First-principles data

CsTl2LaI6 [R3] by r²SCAN+rVV10 => energy above hull 76 meV/atom, cohesive energy 3.15 eV/atom, density 4.82 g/cm³, formation energy with spin-orbit coupling -1.259 eV/atom
MgCo2Mn4O12 [C2] by r²SCAN+U+rVV10 => Curie temperature 14 K, mean field temperature 41 K, Curie Weiss temperature 40 K, magnon bandwidth 13 meV
NaSnAsSe3 [P21/m, no. 11] by r²SCAN+rVV10 => electrons per atom (filled shells, Se 4p) 4.6, band centre from the valence band top (filled shells, Se 4p) -2.99 eV
BaCrSbO6 [P312, no. 149] by r²SCAN+U => nearest neighbours (Cr–O) 1.87 Å, nearest neighbours (Sb–O) 1.98 Å, nearest neighbours (Ba–O) 2.72 Å